{"formula": "ReMnSb₈", "sg": "P1, triclinic", "xc": "DFT-r2SCAN", "remark": "doubtful: it includes the strain energy of another functional's geometry", "ΔH_mix relative to ReSb₄ (P1̄) and MnSb₄ (P1̄) [meV/atom]": 38.19}